Calculated properties

crystal  case  functional  remark  result
wurtzite ZnS with Ca on 8.33% of the cation sites  stress-free, one quasi-random Zn44Ca4S48 cell  GGA-PBEsol  not checked against measurements  ε$_⊥$^S (static, E ⊥ c) 8.74; low-frequency dielectric constant for E ∥ c, clamped cell 9.66; ε$_{xx}$^∞ (x ⊥ c) 5.85; high-frequency dielectric constant parallel to the c axis 5.96
wurtzite-type AlN with beryllium substituted on 4.17% and titanium on 4.17% of the cation sites  σ = 0, single SQS configuration, Al$_{44}$Be$_2$Ti$_2$N$_{48}$  r2SCAN meta-GGA  -  ε$_⊥$^S (static, E ⊥ c) 8.29; low-frequency dielectric constant for E ∥ c, clamped cell 10.01